Relaxed structures from a DFT study of Ga on Ge's site next to Ga on Ge's site in GeO2 (P42/mnm)

They can include metastable forms and reference structures, such as a clean host or a free molecule. Learned potentials proposed many of the starting structures, and made any amorphous part.

A periodic cell (Ga2Ge46O96, net moment 2 μB), relaxed in HSE06:
144
Lattice="0 8.8155 8.5845 8.8155 0 -8.5845 0 8.8155 -8.5845" pbc="T T T"
O 7.485 7.467 -14.312
Ge 8.749 8.882 -14.23
Ge 6.617 6.604 -12.873
O 5.268 7.96 -12.875
O 7.935 9.696 -12.821
Ge 8.815 4.409 -11.447
O 7.464 7.462 -11.441
Ge 4.416 8.82 -11.444
O 5.75 10.176 -11.435
O 7.456 11.882 -11.435
Ge 8.812 13.215 -11.444
O 7.962 5.257 -10.013
Ge 6.615 6.608 -10.013
O 5.27 7.962 -10.021
O 3.564 9.685 -10.025
O 7.958 9.673 -10.006
Ge 6.604 11.027 -10.005
O 5.254 12.377 -10.017
O 7.946 14.067 -10.025
Ga 8.677 0.138 -8.576
O 7.477 3.039 -8.587
Ge 4.451 4.364 -8.571
Ge 8.813 4.4 -8.583
O 5.77 5.744 -8.587
O 3.046 7.496 -8.647
O 7.464 7.464 -8.582
Ge 4.393 8.806 -8.592
Ge 8.811 8.82 -8.583
O 1.378 10.159 -8.585
O 5.751 10.168 -8.582
O 7.463 11.88 -8.582
O 7.472 16.253 -8.585
O 3.623 5.193 -7.16
O 7.962 5.257 -7.153
Ga 2.291 6.525 -7.151
Ge 6.608 6.609 -7.154
O 5.249 7.949 -7.158
O 3.548 9.663 -7.155
O 7.96 9.671 -7.162
Ge 2.211 11.021 -7.16
Ge 6.605 11.026 -7.156
O 5.253 12.378 -7.152
O 7.967 14.083 -7.155
Ge 6.61 15.42 -7.16
O 7.915 0.901 -7.051
Ge 6.607 2.208 -7.133
O 5.294 3.522 -7.142
O 0.838 7.978 -7.085
O 5.737 1.362 -5.694
O 3.064 3.047 -5.716
O 7.453 3.079 -5.694
Ge 4.418 4.397 -5.713
Ge 8.812 4.407 -5.719
O 1.327 5.748 -5.675
O 5.769 5.751 -5.716
O 3.068 7.489 -5.675
O 7.466 7.465 -5.727
Ge 4.394 8.799 -5.718
O 1.349 10.147 -5.728
O 5.746 10.171 -5.734
O 3.049 11.871 -5.724
O 7.46 11.885 -5.734
Ge 4.397 13.234 -5.73
O 5.76 14.582 -5.724
Ge 6.59 2.226 -4.274
O 5.255 3.56 -4.277
O 3.556 5.26 -4.29
O 7.973 5.271 -4.285
Ge 2.192 6.623 -4.3
Ge 6.616 6.611 -4.292
O 0.829 7.987 -4.271
O 5.285 7.973 -4.282
O 3.558 9.68 -4.287
O 7.94 9.691 -4.344
Ge 2.212 11.014 -4.288
Ge 6.592 11.039 -4.312
O 0.855 12.364 -4.291
O 5.254 12.378 -4.308
O 3.551 14.08 -4.291
O 7.951 14.072 -4.287
O 3.046 3.054 -2.861
Ge 4.395 4.42 -2.858
O 1.346 5.763 -2.856
O 5.761 5.769 -2.861
O 3.053 7.47 -2.856
Ge 4.407 8.817 -2.862
Ge 8.751 8.88 -2.934
O 1.354 10.167 -2.856
O 5.739 10.183 -2.882
O 3.063 11.875 -2.861
O 7.448 11.892 -2.882
Ge 4.42 13.211 -2.875
O 1.355 14.576 -2.859
O 5.756 14.568 -2.861
O 3.055 16.276 -2.859
O 7.495 7.465 -2.85
Ge 0.001 8.815 -2.833
O 7.926 9.704 -1.526
O 0.869 16.762 -1.493
Ge 2.21 2.21 -1.422
O 0.851 3.546 -1.432
O 3.55 5.266 -1.431
Ge 2.203 6.612 -1.431
Ge 6.605 6.605 -1.422
O 0.853 7.963 -1.418
O 5.269 7.965 -1.432
O 3.559 9.669 -1.428
Ge 2.207 11.016 -1.429
Ge 6.607 11.024 -1.45
O 0.853 12.361 -1.436
O 5.274 12.357 -1.436
O 3.592 14.039 -1.426
Ge 2.296 15.335 -1.427
O 1.32 14.585 -0.063
O 3.062 3.072 0.002
Ge 4.405 4.41 -0.001
O 1.351 5.754 0.001
O 5.744 5.753 0.002
O 3.061 7.465 0.001
Ge 4.415 8.818 0.002
O 1.352 10.167 0.002
O 5.776 10.154 -0.002
O 3.072 11.861 -0.003
Ge 0.01 13.239 -0.007
O 0.851 3.547 1.435
O 3.548 5.267 1.432
Ge 2.203 6.612 1.428
O 0.855 7.961 1.422
O 5.268 7.964 1.435
O 3.558 9.669 1.432
Ge 2.206 11.023 1.431
O 0.867 12.382 1.426
Ge 0.001 8.814 2.834
O 1.347 5.762 2.863
O 3.053 7.469 2.863
Ge 4.409 8.819 2.865
O 1.35 10.165 2.857
Ge 0.016 13.238 2.866
Ge 2.194 6.622 4.29
O 0.838 7.978 4.28
O 3.545 9.658 4.299
Ge 2.204 11.014 4.292
O 0.843 12.346 4.302
O 1.351 10.135 5.735

A periodic cell (Ga2Ge46O96, charge -1, net moment 1 μB), relaxed in HSE06:
144
Lattice="0 8.8155 8.5845 8.8155 0 -8.5845 0 8.8155 -8.5845" pbc="T T T"
O 7.481 7.466 -14.315
Ge 8.745 8.886 -14.251
Ge 6.617 6.607 -12.874
O 5.274 7.964 -12.88
O 7.936 9.695 -12.83
Ge 8.813 4.409 -11.446
O 7.466 7.465 -11.441
Ge 4.408 8.811 -11.446
O 5.752 10.172 -11.438
O 7.459 11.879 -11.438
O 7.962 5.264 -10.013
Ge 6.61 6.613 -10.013
O 5.277 7.969 -10.02
O 3.568 9.685 -10.026
O 7.96 9.671 -10.005
Ge 6.604 11.027 -10.006
O 5.256 12.375 -10.018
O 7.946 14.063 -10.026
O 7.474 3.048 -8.59
Ge 8.811 4.401 -8.585
O 5.771 5.752 -8.587
O 3.059 7.495 -8.628
O 7.466 7.467 -8.581
Ge 4.386 8.8 -8.59
Ge 8.813 8.818 -8.576
O 1.386 10.187 -8.573
O 5.754 10.166 -8.58
O 7.465 11.877 -8.58
O 7.444 16.244 -8.573
O 5.295 3.521 -7.154
O 3.625 5.19 -7.155
O 7.961 5.261 -7.154
Ga 2.299 6.517 -7.154
Ge 6.608 6.612 -7.152
O 5.255 7.953 -7.154
O 7.961 9.67 -7.152
Ge 2.212 11.029 -7.164
Ge 6.608 11.023 -7.153
Ge 6.602 15.419 -7.164
O 7.933 0.883 -7.092
Ge 6.62 2.195 -7.146
O 0.852 7.964 -7.076
O 3.558 9.673 -7.15
O 5.258 12.373 -7.148
O 7.958 14.073 -7.15
O 5.746 1.356 -5.703
O 3.064 3.046 -5.717
O 7.459 3.07 -5.703
Ge 4.428 4.388 -5.722
Ge 8.811 4.408 -5.721
O 1.326 5.748 -5.675
O 5.769 5.751 -5.717
O 3.068 7.489 -5.675
O 7.464 7.464 -5.725
Ge 4.392 8.801 -5.717
Ge 8.813 8.818 -5.723
O 1.349 10.15 -5.73
O 5.754 10.165 -5.726
O 3.05 11.871 -5.724
O 7.466 11.877 -5.726
Ge 4.406 13.225 -5.721
O 5.76 14.581 -5.724
Ge 2.202 2.206 -4.288
Ge 6.593 2.223 -4.278
O 5.26 3.556 -4.283
O 3.558 5.258 -4.297
O 7.966 5.262 -4.291
Ge 2.192 6.623 -4.303
Ge 6.61 6.614 -4.288
O 0.827 7.988 -4.278
O 5.272 7.971 -4.285
O 3.555 9.682 -4.286
O 7.961 9.67 -4.304
Ge 2.209 11.014 -4.29
Ge 6.609 11.022 -4.3
O 0.852 12.357 -4.296
O 5.254 12.377 -4.295
O 3.553 14.078 -4.298
O 7.949 14.076 -4.286
O 3.057 3.065 -2.86
Ge 4.396 4.42 -2.861
O 1.344 5.767 -2.857
O 5.751 5.758 -2.86
O 3.049 7.471 -2.857
O 7.459 7.457 -2.866
Ge 4.407 8.818 -2.861
O 1.35 10.165 -2.857
O 5.733 10.183 -2.878
O 3.054 11.875 -2.861
O 7.448 11.898 -2.878
Ge 0.005 13.223 -2.862
Ge 4.399 13.232 -2.857
O 1.36 14.559 -2.876
O 5.756 14.577 -2.861
O 3.072 16.271 -2.876
Ge 0.002 8.814 -2.838
O 7.924 9.707 -1.52
O 0.854 16.777 -1.489
Ge 2.209 2.2 -1.427
O 0.855 3.557 -1.432
O 3.548 5.268 -1.431
Ge 2.204 6.612 -1.431
Ge 6.615 6.606 -1.427
O 0.853 7.963 -1.417
O 5.259 7.961 -1.432
O 3.552 9.669 -1.429
Ge 2.202 11.021 -1.428
Ge 6.618 11.013 -1.448
O 0.847 12.355 -1.436
O 5.269 12.362 -1.437
O 3.559 14.072 -1.426
Ge 2.173 15.459 -1.428
O 3.071 3.079 -0.002
Ge 4.406 4.41 0
O 5.737 5.744 -0.002
O 1.349 5.758 0.002
O 3.058 7.466 0.002
Ge 4.415 8.82 0
Ga 8.753 8.878 -0.048
O 1.349 10.165 0.004
O 5.767 10.157 -0.005
O 3.064 11.86 -0.002
Ge 0.016 13.245 -0.005
Ge 4.43 13.202 -0.006
O 1.32 14.573 -0.044
O 0.853 3.557 1.436
O 3.552 5.264 1.437
Ge 2.204 6.612 1.431
O 0.853 7.962 1.432
O 5.259 7.963 1.436
O 3.555 9.67 1.431
Ge 2.203 11.023 1.433
O 0.863 12.376 1.431
O 1.35 5.757 2.86
O 3.058 7.466 2.86
Ge 4.408 8.82 2.864
O 1.351 10.167 2.86
Ge 0.014 13.239 2.867
Ge 2.202 6.614 4.292
O 0.853 7.963 4.279
O 3.554 9.665 4.294
O 0.845 12.36 4.299
Ge 0.001 8.814 5.718
O 1.359 10.172 5.718

A periodic cell (Ga2Ge46O96, charge -2), relaxed in HSE06:
144
Lattice="0 8.8155 8.5845 8.8155 0 -8.5845 0 8.8155 -8.5845" pbc="T T T"
O 7.442 7.458 -14.299
Ge 8.81 8.821 -14.328
O 7.958 9.673 -12.872
Ge 6.612 11.019 -12.874
Ge 8.813 4.41 -11.445
O 7.466 7.463 -11.446
Ge 4.406 8.811 -11.448
O 5.76 10.166 -11.446
O 7.465 11.871 -11.446
O 7.961 5.267 -10.013
Ge 6.612 6.616 -10.017
O 5.284 7.972 -10.025
O 3.576 9.689 -10.03
O 7.963 9.668 -10.017
Ge 6.609 11.021 -10.01
O 5.262 12.368 -10.023
O 7.942 14.055 -10.03
O 7.468 3.06 -8.589
Ge 4.41 4.406 -8.577
Ge 8.81 4.4 -8.584
O 5.77 5.76 -8.588
O 3.079 7.485 -8.644
O 7.469 7.468 -8.583
Ga 0.002 8.814 -8.573
Ge 4.382 8.793 -8.592
O 5.757 10.163 -8.583
O 7.468 11.874 -8.583
O 5.286 3.53 -7.154
O 3.592 5.223 -7.155
O 7.961 5.267 -7.154
Ge 6.605 6.616 -7.152
O 5.264 7.959 -7.154
O 7.963 9.668 -7.154
Ge 2.21 11.015 -7.161
Ge 6.609 11.021 -7.154
Ge 6.616 15.421 -7.161
O 7.919 0.896 -7.095
Ge 6.626 2.19 -7.146
Ga 2.183 6.633 -7.148
O 0.832 7.984 -7.09
O 3.564 9.67 -7.15
O 5.262 12.369 -7.149
O 7.961 14.067 -7.15
O 5.734 1.361 -5.705
O 3.056 3.047 -5.716
O 7.455 3.081 -5.705
Ge 4.409 4.406 -5.734
Ge 8.81 4.407 -5.722
O 1.341 5.72 -5.656
O 5.769 5.759 -5.716
O 3.096 7.474 -5.656
O 7.467 7.467 -5.724
Ge 4.389 8.793 -5.715
O 1.358 10.188 -5.715
O 5.757 10.162 -5.724
O 3.063 11.881 -5.726
O 7.469 11.874 -5.724
Ge 4.407 13.223 -5.721
O 5.75 14.568 -5.726
Ge 2.199 2.204 -4.286
O 5.262 3.553 -4.293
O 3.562 5.253 -4.288
O 7.964 5.267 -4.291
Ge 2.2 6.615 -4.304
Ge 6.612 6.616 -4.286
O 0.845 7.971 -4.281
O 5.282 7.976 -4.28
O 3.563 9.687 -4.282
O 7.963 9.668 -4.296
Ge 2.207 11.021 -4.296
Ge 6.612 11.019 -4.297
O 0.854 12.371 -4.294
O 5.259 12.372 -4.291
O 3.556 14.075 -4.294
O 7.944 14.068 -4.282
Ge 6.61 15.424 -4.296
O 5.26 16.777 -4.294
O 3.058 3.063 -2.86
Ge 4.406 4.409 -2.867
O 1.348 5.76 -2.854
O 5.752 5.758 -2.86
O 3.055 7.467 -2.854
O 7.458 7.456 -2.862
Ge 0 8.815 -2.869
Ge 4.406 8.818 -2.86
O 1.353 10.165 -2.862
O 5.741 10.179 -2.87
O 3.055 11.874 -2.862
O 7.452 11.89 -2.87
Ge 0.004 13.224 -2.863
Ge 4.407 13.223 -2.852
O 1.362 14.555 -2.879
O 5.757 14.576 -2.862
O 3.076 16.269 -2.879
O 7.94 9.691 -1.484
O 0.868 16.764 -1.493
Ge 2.21 2.207 -1.423
O 0.856 3.566 -1.433
O 3.552 5.264 -1.435
Ge 2.205 6.611 -1.433
Ge 6.608 6.605 -1.423
O 0.852 7.963 -1.429
O 5.249 7.96 -1.433
O 3.548 9.67 -1.429
Ge 2.2 11.019 -1.432
Ge 6.632 10.999 -1.438
O 0.843 12.347 -1.441
O 5.267 12.364 -1.427
O 3.561 14.071 -1.433
Ge 2.182 15.449 -1.427
O 1.331 14.552 -0.059
O 1.392 1.399 -0.003
O 3.081 3.084 0.002
Ge 4.407 4.408 -0.001
O 5.732 5.734 0.002
O 1.348 5.76 0.001
O 7.416 7.424 -0.003
O 3.055 7.467 0.001
Ge -0.001 8.816 -0.001
Ge 4.415 8.821 0.001
O 1.347 10.162 0.001
O 5.755 10.163 -0.005
O 3.056 11.861 -0.003
Ge 0.023 13.249 -0.007
O 0.855 3.567 1.435
O 3.55 5.266 1.436
Ge 2.205 6.61 1.43
O 0.854 7.962 1.43
O 5.249 7.96 1.435
O 3.548 9.67 1.43
Ge 2.2 11.026 1.432
O 0.856 12.367 1.43
O 1.348 5.76 2.86
O 3.055 7.467 2.86
Ge -0.001 8.816 2.866
Ge 4.408 8.821 2.862
O 1.349 10.164 2.86
Ge 0.022 13.243 2.87
Ge 2.203 6.613 4.294
O 0.852 7.963 4.285
O 3.549 9.666 4.293
O 0.84 12.349 4.305
Ge -0.001 8.816 5.74
O 1.36 10.173 5.722

A periodic cell (Ga2Ge46O96, net moment 2 μB), relaxed in DD-r2SCAN (24.9% exact exchange):
144
Lattice="0 8.7384 8.5328 8.7384 0 -8.5328 0 8.7384 -8.5328" pbc="T T T"
O 7.425 7.402 -14.227
Ge 8.673 8.804 -14.141
Ge 6.561 6.544 -12.797
O 5.226 7.886 -12.798
O 7.865 9.612 -12.743
O 7.404 7.397 -11.373
Ge 4.379 8.739 -11.375
O 5.698 10.082 -11.367
O 7.395 11.779 -11.367
O 7.892 5.211 -9.953
Ge 6.559 6.548 -9.954
O 5.23 7.888 -9.961
O 3.531 9.599 -9.965
O 5.213 12.264 -9.958
O 7.877 13.946 -9.965
O 7.888 9.589 -9.946
Ge 6.548 10.928 -9.946
O 3.026 7.429 -8.596
Ga 8.595 0.143 -8.525
O 7.416 3.012 -8.535
Ge 4.414 4.324 -8.52
O 5.72 5.688 -8.536
O 7.404 7.399 -8.531
Ge 4.357 8.727 -8.54
Ge 8.736 8.74 -8.533
O 1.364 10.063 -8.534
O 5.7 10.075 -8.532
O 7.402 11.777 -8.532
O 7.413 16.112 -8.534
Ge 6.55 2.188 -7.09
O 5.251 3.487 -7.099
O 3.592 5.147 -7.118
O 7.892 5.212 -7.11
Ga 2.274 6.465 -7.108
Ge 6.552 6.549 -7.111
O 5.209 7.875 -7.116
O 3.516 9.579 -7.113
O 7.889 9.587 -7.12
Ge 2.193 10.922 -7.118
Ge 6.549 10.928 -7.115
O 5.212 12.265 -7.111
O 7.898 13.96 -7.113
Ge 6.555 15.284 -7.118
O 7.845 0.894 -7.006
O 0.836 7.902 -7.048
O 5.685 1.346 -5.66
O 3.042 3.02 -5.682
O 7.392 3.053 -5.66
Ge 4.38 4.358 -5.679
O 5.719 5.696 -5.682
O 7.406 7.4 -5.694
Ge 4.359 8.721 -5.685
O 1.337 10.052 -5.694
O 5.694 10.078 -5.701
O 3.027 11.768 -5.691
O 7.399 11.783 -5.701
Ge 4.36 13.117 -5.696
O 5.709 14.449 -5.691
O 1.315 5.692 -5.641
O 3.046 7.423 -5.641
O 5.213 3.525 -4.251
O 3.524 5.215 -4.264
O 7.903 5.225 -4.259
Ge 2.176 6.563 -4.276
Ge 6.561 6.551 -4.267
O 5.245 7.899 -4.257
O 3.527 9.596 -4.262
O 7.868 9.608 -4.321
Ge 2.194 10.916 -4.264
Ge 6.535 10.942 -4.287
O 0.853 12.25 -4.266
O 5.211 12.265 -4.284
O 7.881 13.95 -4.262
O 3.519 13.958 -4.266
Ge 6.534 2.205 -4.249
O 0.827 7.912 -4.246
Ge 8.673 8.804 -2.922
O 5.688 10.09 -2.866
O 7.387 11.789 -2.866
Ge 4.384 13.092 -2.859
O 3.024 3.028 -2.844
Ge 0.001 4.368 -2.846
Ge 4.359 4.379 -2.842
O 1.334 5.708 -2.84
O 5.71 5.714 -2.844
O 3.031 7.405 -2.84
O 7.436 7.4 -2.833
Ge 0.003 8.735 -2.816
Ge 4.37 8.737 -2.846
O 1.341 10.073 -2.84
O 3.041 11.771 -2.845
Ge -0.001 13.098 -2.842
O 1.343 14.444 -2.84
O 5.706 14.436 -2.845
O 3.032 16.134 -2.84
O 7.855 9.621 -1.521
O 0.865 16.612 -1.483
Ge 2.192 2.188 -1.415
O 0.847 3.51 -1.424
O 3.518 5.22 -1.422
Ge 6.55 6.546 -1.415
Ge 2.186 6.552 -1.423
O 0.85 7.888 -1.41
O 5.228 7.891 -1.424
O 3.527 9.585 -1.42
Ge 2.19 10.917 -1.421
Ge 6.549 10.927 -1.442
O 0.85 12.247 -1.428
O 5.233 12.244 -1.428
O 3.563 13.914 -1.419
Ge 2.281 15.195 -1.417
O 1.309 14.451 -0.063
O 3.039 3.045 0.001
Ge 0 4.36 0.001
Ge 4.369 4.37 -0.001
O 1.338 5.699 0
O 5.694 5.699 0.001
O 3.039 7.4 0
Ge 4.378 8.739 0.001
O 1.339 10.073 0.002
O 5.726 10.06 -0.003
O 3.05 11.756 -0.004
Ge 0.012 13.119 -0.008
O 0.848 3.511 1.426
O 3.517 5.222 1.422
Ge 2.186 6.552 1.419
O 0.852 7.886 1.412
O 5.227 7.89 1.426
O 3.526 9.584 1.422
Ge 2.189 10.925 1.421
O 0.863 12.267 1.417
Ge -0.001 4.366 2.848
O 1.335 5.707 2.845
O 3.031 7.404 2.845
Ge 0.003 8.735 2.815
Ge 4.372 8.739 2.848
O 1.338 10.07 2.839
Ge 0.017 13.118 2.848
Ge 2.176 6.562 4.265
O 0.834 7.904 4.253
O 3.513 9.573 4.273
Ge 2.187 10.916 4.266
O 0.84 12.232 4.275
O 1.338 10.041 5.699

A periodic cell (Ga2Ge46O96, charge -1, net moment 1 μB), relaxed in DD-r2SCAN (24.9% exact exchange):
144
Lattice="0 8.7384 8.5328 8.7384 0 -8.5328 0 8.7384 -8.5328" pbc="T T T"
O 7.422 7.401 -14.231
Ge 8.667 8.809 -14.165
Ge 6.561 6.548 -12.799
O 5.233 7.89 -12.805
O 7.866 9.611 -12.753
O 7.406 7.4 -11.375
Ge 4.371 8.732 -11.379
O 5.7 10.079 -11.371
O 7.398 11.776 -11.371
O 7.892 5.219 -9.955
Ge 6.554 6.553 -9.955
O 5.236 7.895 -9.962
O 3.537 9.6 -9.968
O 5.215 12.262 -9.959
O 7.876 13.94 -9.968
O 7.89 9.587 -9.947
Ge 6.549 10.928 -9.948
O 3.038 7.43 -8.578
O 7.413 3.023 -8.541
Ge 8.737 4.361 -8.535
O 5.72 5.697 -8.538
O 7.406 7.402 -8.531
Ge 4.351 8.722 -8.54
O 1.373 10.092 -8.523
O 5.703 10.072 -8.531
O 7.404 11.774 -8.531
O 7.385 16.104 -8.523
O 7.863 0.875 -7.051
Ge 6.564 2.175 -7.105
O 5.252 3.486 -7.113
O 3.594 5.144 -7.114
O 7.891 5.215 -7.113
Ga 2.282 6.456 -7.114
Ge 6.552 6.552 -7.111
O 5.215 7.88 -7.113
O 3.526 9.589 -7.109
O 7.89 9.586 -7.111
Ge 2.194 10.93 -7.123
Ge 6.552 10.924 -7.112
O 5.217 12.26 -7.107
O 7.888 13.951 -7.109
Ge 6.547 15.283 -7.123
O 0.85 7.889 -7.038
O 5.695 1.34 -5.671
O 3.042 3.02 -5.684
O 7.398 3.043 -5.671
Ge 4.39 4.348 -5.689
Ge 8.736 4.368 -5.688
O 5.718 5.696 -5.684
O 7.404 7.4 -5.692
Ge 4.357 8.723 -5.685
O 1.337 10.055 -5.698
O 5.703 10.072 -5.694
O 3.028 11.768 -5.692
O 7.405 11.774 -5.694
Ge 4.37 13.107 -5.689
O 5.708 14.449 -5.692
O 1.314 5.692 -5.643
O 3.047 7.424 -5.643
Ge 2.184 2.184 -4.264
Ge 6.536 2.202 -4.254
O 5.218 3.521 -4.259
O 3.526 5.213 -4.272
O 7.895 5.217 -4.267
Ge 2.175 6.563 -4.282
Ge 6.554 6.554 -4.264
O 0.824 7.914 -4.255
O 5.231 7.897 -4.261
O 3.523 9.598 -4.262
O 7.891 9.586 -4.28
Ge 2.191 10.916 -4.267
Ge 6.553 10.924 -4.276
O 0.848 12.244 -4.272
O 5.213 12.264 -4.272
O 3.521 13.955 -4.275
O 7.879 13.954 -4.262
O 7.399 7.393 -2.852
O 5.682 10.09 -2.863
O 7.387 11.795 -2.863
O 1.347 14.427 -2.861
O 3.05 16.13 -2.861
O 3.035 3.038 -2.845
Ge 0 4.369 -2.847
Ge 4.359 4.38 -2.845
O 1.332 5.712 -2.843
O 5.7 5.704 -2.845
O 3.027 7.407 -2.843
Ge 0.004 8.734 -2.822
Ge 4.37 8.738 -2.847
O 1.338 10.071 -2.842
O 3.032 11.772 -2.846
Ge 0.007 13.105 -2.847
Ge 4.362 13.115 -2.843
O 5.705 14.445 -2.846
O 7.853 9.624 -1.516
O 0.852 16.625 -1.483
Ge 2.19 2.178 -1.42
O 0.851 3.521 -1.426
O 3.516 5.223 -1.424
Ge 6.561 6.548 -1.42
Ge 2.186 6.552 -1.425
O 0.85 7.888 -1.411
O 5.218 7.887 -1.426
O 3.52 9.585 -1.422
Ge 2.185 10.922 -1.422
Ge 6.559 10.917 -1.442
O 0.843 12.241 -1.43
O 5.226 12.251 -1.43
O 3.527 13.95 -1.42
Ge 2.158 15.319 -1.42
Ga 8.676 8.801 -0.055
O 3.048 3.052 -0.004
Ge 4.369 4.369 -0.002
O 1.337 5.703 0
O 5.687 5.691 -0.004
O 3.036 7.401 0
Ge -0.001 8.739 0.007
Ge 4.378 8.74 -0.002
O 1.337 10.071 0.002
O 5.716 10.064 -0.008
O 3.042 11.757 -0.005
Ge 0.016 13.126 -0.007
Ge 4.392 13.085 -0.008
O 1.309 14.439 -0.045
O 0.849 3.521 1.425
O 3.52 5.218 1.425
Ge 2.186 6.552 1.42
O 0.85 7.888 1.421
O 5.217 7.889 1.425
O 3.523 9.586 1.42
Ge 2.186 10.924 1.422
O 0.859 12.262 1.42
O 1.337 5.702 2.841
O 3.036 7.401 2.841
Ge 0 8.739 2.842
Ge 4.371 8.74 2.844
O 1.339 10.073 2.84
Ge 0.015 13.12 2.848
Ge 2.185 6.554 4.265
O 0.85 7.888 4.251
O 3.522 9.581 4.266
O 0.842 12.246 4.271
Ge 0.004 8.735 5.681
O 1.346 10.078 5.681

A periodic cell (Ga2Ge46O96, charge -2), relaxed in DD-r2SCAN (24.9% exact exchange):
144
Lattice="0 8.7384 8.5328 8.7384 0 -8.5328 0 8.7384 -8.5328" pbc="T T T"
O 7.381 7.395 -14.212
Ge 8.735 8.742 -14.242
O 7.887 9.59 -12.794
Ge 6.555 10.922 -12.797
Ge 8.736 4.371 -11.376
O 7.403 7.4 -11.377
Ge 4.368 8.734 -11.378
O 5.708 10.074 -11.377
O 7.403 11.769 -11.377
O 7.89 5.224 -9.952
Ge 6.554 6.557 -9.956
O 5.241 7.9 -9.964
O 3.543 9.607 -9.969
O 7.891 9.586 -9.956
Ge 6.552 10.924 -9.951
O 5.219 12.257 -9.961
O 7.87 13.934 -9.969
O 3.056 7.421 -8.592
O 7.405 3.037 -8.537
Ge 4.371 4.368 -8.525
Ge 8.734 4.362 -8.532
O 5.717 5.706 -8.536
O 7.407 7.405 -8.531
Ga 0.004 8.735 -8.521
Ge 4.346 8.718 -8.539
O 5.705 10.071 -8.531
O 7.406 11.772 -8.531
O 7.848 0.89 -7.051
Ge 6.567 2.171 -7.102
O 5.241 3.497 -7.11
O 3.558 5.18 -7.111
O 7.889 5.224 -7.111
Ga 2.166 6.572 -7.105
Ge 6.548 6.557 -7.109
O 5.222 7.888 -7.111
O 3.531 9.588 -7.106
O 7.891 9.585 -7.11
Ge 2.189 10.917 -7.117
Ge 6.552 10.924 -7.11
O 5.219 12.257 -7.105
O 7.888 13.945 -7.106
Ge 6.559 15.287 -7.117
O 0.829 7.909 -7.046
O 5.682 1.346 -5.671
O 3.033 3.022 -5.681
O 7.392 3.056 -5.671
Ge 4.37 4.368 -5.699
Ge 8.734 4.369 -5.687
O 5.716 5.705 -5.681
O 7.405 7.403 -5.689
Ge 4.353 8.718 -5.68
O 1.343 10.096 -5.679
O 5.705 10.071 -5.689
O 3.038 11.779 -5.691
O 7.406 11.772 -5.689
Ge 4.369 13.107 -5.686
O 5.698 14.438 -5.691
O 1.327 5.666 -5.621
O 3.073 7.411 -5.621
Ge 2.18 2.184 -4.26
O 5.219 3.519 -4.266
O 3.528 5.21 -4.261
O 7.893 5.223 -4.265
Ge 2.181 6.557 -4.279
Ge 6.555 6.558 -4.26
O 0.841 7.898 -4.254
O 5.24 7.904 -4.253
O 3.53 9.604 -4.256
O 7.89 9.586 -4.269
Ge 2.188 10.924 -4.27
Ge 6.555 10.922 -4.269
O 0.849 12.259 -4.267
O 5.216 12.26 -4.265
O 7.872 13.947 -4.256
O 3.522 13.954 -4.268
Ge 6.553 15.289 -4.27
O 5.217 16.628 -4.267
Ge 0 8.738 -2.851
O 5.688 10.087 -2.852
O 7.39 11.789 -2.852
O 1.348 14.424 -2.861
O 3.052 16.129 -2.861
O 3.034 3.038 -2.842
Ge 4.368 4.37 -2.849
O 1.334 5.707 -2.837
O 5.7 5.704 -2.842
O 3.031 7.404 -2.837
O 7.397 7.393 -2.845
Ge 4.368 8.741 -2.843
O 1.338 10.073 -2.844
O 3.031 11.773 -2.844
Ge 0.004 13.108 -2.845
Ge 4.369 13.107 -2.835
O 5.704 14.446 -2.844
O 7.868 9.608 -1.475
O 0.864 16.613 -1.484
Ge 2.19 2.186 -1.414
O 0.851 3.532 -1.424
O 3.518 5.22 -1.425
Ge 6.552 6.548 -1.414
Ge 2.186 6.553 -1.425
O 0.847 7.891 -1.42
O 5.206 7.887 -1.424
O 3.515 9.587 -1.42
Ge 2.181 10.922 -1.423
Ge 6.572 10.904 -1.428
O 0.838 12.235 -1.432
O 5.223 12.253 -1.418
O 3.527 13.95 -1.424
Ge 2.166 15.31 -1.416
O 1.317 14.42 -0.059
O 1.376 1.384 -0.003
O 3.056 3.058 0.002
Ge 4.369 4.369 0
O 1.334 5.707 0.001
O 5.68 5.683 0.002
O 3.031 7.404 0.001
O 7.355 7.362 -0.003
Ge 0 8.739 0
Ge 4.376 8.743 0.001
O 1.333 10.07 0.002
O 5.702 10.071 -0.004
O 3.032 11.76 -0.003
Ge 0.02 13.13 -0.006
O 0.851 3.532 1.427
O 3.517 5.222 1.427
Ge 2.186 6.552 1.422
O 0.849 7.889 1.422
O 5.206 7.887 1.427
O 3.514 9.587 1.422
Ge 2.181 10.929 1.424
O 0.85 12.254 1.422
O 1.334 5.707 2.844
O 3.031 7.404 2.844
Ge 0 8.738 2.849
Ge 4.37 8.743 2.846
O 1.335 10.071 2.844
Ge 0.02 13.124 2.853
Ge 2.183 6.555 4.269
O 0.848 7.891 4.26
O 3.516 9.584 4.268
O 0.835 12.237 4.279
Ge 0 8.738 5.707
O 1.345 10.08 5.688
